Computed values

DFT-r2SCAN run on monoclinic ordered SrSe0.6S0.2Te0.2 (space group Cm) finished: harmonic average of the effective mass of holes over crystal directions = 0.481 m0, highest Gamma-point phonon wavenumber of the calculated cell = 204.3 1/cm, mixing enthalpy with respect to I4/m Sr5Se4Te and I4/m Sr5S4Te = 3.113 meV atom⁻¹
DFT-r2SCAN run on monoclinic BiScKCsSe4 (space group P2/m) finished: harmonic average of the effective mass of holes over crystal directions = 0.774 m0
DFT-PBEsol run on trigonal Sr2GeSe3 (space group P-3m1) (remark: doubtful) finished: harmonic average of the effective mass of holes over crystal directions = 0.922 m0
DFT-PBEsol run on KLiMgSe2 (space group I-4m2) finished: harmonic average of the effective mass of holes over crystal directions = 0.903 m0, arithmetic mean of the Voigt and Reuss shear moduli = 10.51 GPa, E_VRH = 27.51 GPa, C11 = 59.31 GPa, C12 = 7.98 GPa
HLE16 run on tetragonal BaSe3 (space group P4/mbm) finished: harmonic average of the effective mass of holes over crystal directions = 1.120 m0
TM run on cubic InAuHf (space group F-43m) (remark: doubtful: the gap is so narrow that the bands may be inverted) finished: harmonic average of the effective mass of holes over crystal directions = 0.706 m0
HISS run on monoclinic ordered Sr2.5Ca0.5Ga2As4 (space group C2) finished: harmonic average of the effective mass of holes over crystal directions = 0.267 m0, mixing enthalpy with respect to C2/c Ca3Ga2As4 and C2/c Sr3Ga2As4 = -7.642 meV atom⁻¹
DFT-PBEsol run on trigonal GaCdInF6 (space group P312) finished: harmonic average of the effective mass of holes over crystal directions = 1.288 m0, arithmetic mean of the Voigt and Reuss shear moduli = 10.29 GPa, E_VRH = 28.09 GPa, C11 = 73.36 GPa, C12 = 51.97 GPa